- monoclinic Al4As6BGa (space group Cm, no. 8), same cell size and shape as GaAl4BP6: PBEsol (remark: doubtful) orientationally averaged electronic relative permittivity εr,∞ 10.52, directionally averaged long-wavelength refractive index 3.243
- orthorhombic Ag2AsBiSc4Se4 (space group C222, no. 21): r²SCAN orientationally averaged electronic relative permittivity εr,∞ 7.275, directionally averaged long-wavelength refractive index 2.697